We ran r²SCAN+rVV10 on the reaction Si2H6(g) → Si2H5* + H* (dissociative adsorption) at two neighbouring rebonded atoms at a step's foot (bare Si and bare Si) on otherwise H-covered Si(001)-(2×1) with SB steps (rebonded) (in-plane supercell area 4.73 nm²) (remark: this method missed its lab check on barriers) and found that its surface reaction barrier from the adsorbed reactant, E_act is 0.08 eV, its transition state energy with respect to the isolated reactants is -0.32 eV, its activation energy for the back reaction is 2.28 eV and its overall energy barrier (largest rise from any state to a later one) is 0.08 eV.
We ran HSE06-D3(BJ)//r²SCAN+rVV10 on the reaction Ge2H6 → GeH2(GeH3)* + H* on Ge(100)-p(2×2) (bare surface, buckled dimers) (in-plane cell area 1.28 nm²) (remark: r2SCAN+rVV10 missed its lab check on barriers; a lower path may exist) and found that its ETS − EIS, with the adsorbed state as initial state (IS) is 0.63 eV and its TS energy relative to separated reactants is -0.17 eV.
We ran RPBE//r²SCAN+rVV10 on the reaction O-H* + AlMe3 → O-AlMe2* + CH4 (first ligand exchange) on OH-functionalized amorphous SiO2 (4.1 groups/nm²) (A_cell = 1.45 nm²) (remark: r2SCAN+rVV10 missed its lab check on barriers; one patch of a glass that a learned potential made) and found that its E(TS) − E(adsorbed reactants) is 0.38 eV, its ETS relative to the separated reactants is 0.14 eV and its ΔE‡_rev (adsorbed products → TS) is 1.97 eV.
When the reaction N-H* + Si(nBu)(OH)3 → N-Si(nBu)(OH)2* + H2O (Si(nBu)(OH)3 = butyltrihydroxysilane) on NH2/NH-terminated amorphous Si3N4 (4.3 NH2/nm², 4.3 NH/nm²) (in-plane cell area 1.16 nm²) is calculated with optB88-vdW//r²SCAN+rVV10 (remark: r2SCAN+rVV10 missed its lab check on barriers; its edge-sharing tetrahedra may be unusually reactive; one patch of a glass that a learned potential made; the slab has a lower form), the ETS − EIS, with the adsorbed state as initial state (IS) is 1.56 eV and the TS energy relative to separated reactants is 0.01 eV.
When the reaction BuNH2 → C4H10N* + H* (by C-H scission; BuNH2 = butylamine) on bare copper(111) (in-plane cell area 0.88 nm²) is calculated with RPBE//r²SCAN+rVV10 (remark: r2SCAN+rVV10 missed its lab check on barriers), the ETS − EIS, with the adsorbed state as initial state (IS) is 1.24 eV and the TS energy relative to separated reactants is 1.31 eV.
When the reaction Si-CH3 + H2O → Si-OH + CH4 of one molecule with one Si-CH3 bond in organosilicate glass (SiCOH) in porous form (methyl:Si = 2:3, cell formula Si27C18O45H54) (bond with the minimum transition-state energy among those sampled) is calculated with r²SCAN+rVV10 (remark: barely checked against measurements; the glass is a bond-switching model; probably about 0.2 eV too low, to judge by coupled cluster on molecules), the reaction barrier measured from the molecule's most stable state beside the bond is 1.94 eV.
We ran HSE06-D3(BJ)//r²SCAN+rVV10 on the etch step (*Br)2(*O)2HfBr2 → the surface without it + HfBr4(g) (HfBr4 leaving; once the site has reacted with 4 HBr) on adsorbate-free amorphous HfO2 (1.19 nm² slab cell) (remark: not checked against measurements; a lower path may exist; it's only for a move to another site; one patch of a glass that a learned potential made; the saddle may be that of another motion) and found that its forward activation barrier from an intermediate state is 0.69 eV and its barrier for the reverse step, starting from an intermediate is 0.83 eV.
When the etch step (*Ge)2GeF2 → the surface without it + GeF2(g) (GeF2 leaving; once the site has reacted with 1 F2) on Si0.5Ge0.5(100)-(2×1), with one F on each dimer atom (1.22 nm² cell) is calculated with HSE06-D3(BJ)//r²SCAN+rVV10 (remark: r2SCAN+rVV10 missed its lab check on barriers; one random arrangement of the alloy), the activation energy is 1.56 eV, the barrier for the reverse step, starting from an intermediate is 0.63 eV and the overall barrier including desorption (largest rise from any state to a later one) is 2.26 eV.
When the reaction RuO4 → RuO4* (between the inhibitors) at a full inhibitor layer of acetylacetone (enol) (bound by Hacac → C5H7O2* + ½ H2; 3.4 per nm²) on clean (100) surface of TiN (in-plane cell area 1.78 nm²) is calculated with rev-vdW-DF2//r²SCAN+rVV10 (remark: not checked against measurements; its electronic state is in doubt; the adsorbed precursor is ionized, so this holds only at about one per cell; the top may be a constrained point on the way into the layer), the ETS − EIS, with the adsorbed state as initial state (IS) is 1.09 eV.
When the reaction Si(nPr)(OMe)3 → Si(nPr)(OMe)2* + OMe* (Si(nPr)(OMe)3 = trimethoxy(propyl)silane) on bare ruthenium(0001) (in-plane cell area 1.01 nm²) is calculated with rev-vdW-DF2//r²SCAN+rVV10 (remark: r2SCAN+rVV10 missed its lab check on barriers), the ETS − EIS, with the adsorbed state as initial state (IS) is 0.09 eV and the TS energy relative to separated reactants is -1.35 eV.
We ran rev-vdW-DF2 on r²SCAN+rVV10 geometries on the reaction Si-O + NH3 → Si-NH2 + H-O of one molecule with one Si-O bond in amorphous SiOₓ with x = 1.75 (modelled as Si40O70) (at one 1.63 Å bond picked as typical, with the attacked Si bonded to 3 O and 1 Si, and the leaving O to 2 Si at an angle of 147° to the bond) (remark: barely checked against measurements; the glass is a bond-switching model; other bonds change too; probably about 0.2 eV too low, to judge by coupled cluster on molecules; includes the molecule's move from another atom, where it may react more easily; the attacked bond doesn't fully break) and found that its reaction barrier measured from the molecule's most stable state beside the bond is 1.86 eV.
We ran HSE06-D3(BJ)//r²SCAN+rVV10 on the etch step *Al + *OH + HCl(g) + H2O(g) → *Al-Cl + H2O(g) + H2O(g) (HCl turning OH into H2O, with H2O as the proton's relay) on hydroxyl-covered alpha-Al2O3(0001) with 15.3 OH groups per square nanometer in bridging positions (1.37 nm² slab cell) (remark: not checked against measurements; a barrierless path may exist; a higher saddle may lie on the way; a lower path may exist; the saddle covers only a later part of the step; the saddle may be that of another motion) and found that its energy barrier from the start of the reaction path is 1.01 eV, its TS energy relative to separated reactants is -0.42 eV and its overall barrier including desorption (largest rise from any state to a later one) is 1.62 eV.
We ran r²SCAN+rVV10 on the reaction Hf(NMe2)4 → Hf(NMe2)3* + NMe2* (dissociative adsorption) on adsorbate-free Mo(110) (in-plane supercell area 1.12 nm²) (remark: this method missed its lab check on barriers; a higher saddle may lie on the way; the saddle covers only a later part of the step) and found that its surface reaction barrier from the adsorbed reactant, E_act is 0.52 eV, its transition state energy with respect to the isolated reactants is -3.20 eV and its activation energy for the back reaction is 0.64 eV.
We ran optB88-vdW//r²SCAN+rVV10 on the reaction Ru(dmbd)(CO)3 → Ru(dmbd)(CO)2* + CO* (Ru(dmbd)(CO)3 = tricarbonyl(2,3-dimethylbutadiene)ruthenium) on bare cobalt(0001) (in-plane cell area 0.84 nm²) (remark: r2SCAN+rVV10 missed its lab check on barriers) and found that its ETS − EIS, with the adsorbed state as initial state (IS) is 0.01 eV and its TS energy relative to separated reactants is -2.41 eV.
When the reaction O-H* + SiH(NMe2)3 → O-SiH(NMe2)2* + HNMe2 (first ligand exchange) on hydroxylated wurtzite ZnO(0001), with 5.6 bridging OH per nm² (1.08 nm² cell) is calculated with RPBE//r²SCAN+rVV10 (remark: r2SCAN+rVV10 missed its lab check on barriers; a higher saddle may lie on the way; the polar slab has an unscreened field), the surface reaction barrier from the adsorbed reactant, E_act is -0.03 eV, the transition state energy with respect to the isolated reactants is 1.01 eV, the ΔE‡_rev (adsorbed products) is 0.51 eV and the overall energy barrier including desorption (largest rise from any state to a later one) is 1.26 eV.
We ran HSE06-D3(BJ)//r²SCAN+rVV10 on the reaction NH3(g) → NH2* + H* (dissociative adsorption; NH2 goes to the In atom and H to the N atom) at two bonded surface atoms (bare In and bare N) on clean (10-10)-oriented InN surface (in-plane supercell area 1.61 nm²) (remark: r2SCAN+rVV10 missed its lab check on barriers) and found that its surface reaction barrier from the adsorbed reactant, E_act is 0.75 eV, its transition state energy with respect to the isolated reactants is -0.71 eV and its activation energy for the back reaction is 1.55 eV.